{"compound": "In solute at the Σ5(310)[001] STGB in fcc Rh", "system": "solute coverage of one atom per 0.91 nm²", "method": "RPBE", "remark": "the same calculation in r2SCAN missed its lab check", "ΔE_seg for the most stable segregation site, bulk Rh substitutional reference (negative = attractive) [eV]": -0.68}
{"compound": "Mo at the Rh(111)/3C-SiC(111) coincidence interface with Si-terminated SiC", "system": "A = 0.75 nm² per solute, coincidence lattice of 4:3 surface meshes, azimuthal rotation 30°, SiC strained by 0.7% and 0.7%", "method": "r²SCAN", "remark": "not checked against measurements; an idealized interface, with no sites tried inside the SiC", "ΔE_seg for the most stable segregation site, bulk Rh substitutional reference (negative = attractive) [eV]": -0.07}